Calculations on In substituting for Zn in ilmenite-type ZnSiO3 (R-3) (1 in 8) with r2SCAN meta-GGA yield a ΔE_sub of 2.91 eV.
Calculations on Ga_B in V₅BGe₃ (P6₃/mcm) (1 in 4) with HSE06 hybrid DFT yield a ΔE_sub of 2.16 eV.
Calculations on Se_C (site 2 of 5) in MoTa₂Zr₂C₅ (Imm2) (1 in 15) with DFT (PBEsol) (remark: doubtful: it relaxed to a cell whose proportions differ from the given one's by over 8%) yield a ΔE_sub of 1.05 eV.
Calculations on I_Te in MoW₃Se₆Te₂ (Pmm2) (1 in 4) with rev-vdW-DF2 yield a ΔE_sub of 0.74 eV.
With r2SCAN+rVV10, we obtain for Co substituting for Cu in BaCuBiSe3 (P-1) (1 in 6) (remark: doubtful: it includes the strain energy of another functional's geometry) a ΔE_sub of 0.66 eV.
With HSE06 hybrid DFT, we obtain for P substituting for Ag in chalcopyrite AgGaS2 (I-42d) (1 in 10) (remark: doubtful: it includes the strain energy of another functional's geometry) a ΔE_sub of 2.92 eV.
With MACE-MPA-0 (machine-learned potential), we obtain for Be_Al in AlGa₃P₂As₂ (P4̄m2) (1 in 4) a ΔE_sub of 0.72 eV.
With r2SCAN+SOC, we obtain for Hf_Zr (site 2 of 3) in TiZr₃Sb₂As₂ (P3m1) (1 in 12) (remark: doubtful: it includes the strain energy of another functional's geometry) a ΔE_sub of 0.43 eV.
Calculations on P_Te (next to 1 Ca and 5 La) in La₄CaTe₅ (I4/m) (1 in 15) with DFT (PBEsol) yield a ΔE_sub of -0.16 eV.
With HSE06 hybrid DFT, we obtain for Au_Ni in InNi₃ (P6₃/mmc) (1 in 18) (remark: doubtful: the cells may differ in a second way, such as a distortion that only some of them made, so their differences needn't come from the stated change) a ΔE_sub of -0.38 eV.
Calculations on Pb_Si in orthorhombic copper zinc silicon selenide (1 in 4) with r2SCAN+rVV10+SOC (remark: doubtful: it includes the strain energy of another functional's geometry) yield a ΔE_sub of 1.17 eV.
Calculations on Sr substituting for Rb in Rb2HgSnTe4 (I-42m) (1 in 8) with HSE06 hybrid DFT (remark: doubtful) yield a ΔE_sub of -0.61 eV.